Computed values

baddeleyite (zirconium dioxide), hydrogen–strontium defect pair (H$_{i}$–Sr$_{Zr}$), charge -1, atom: Sr with 7 O at 2.29 to 2.46 Å, part of the defect
functional: PBEsol ΔSCF on r2SCAN geometries
remark: such values missed their lab check, which had only other elements
core-level Sr 3d binding-energy shift (relative to Sr on Zr's site at charge -2): 0.31 eV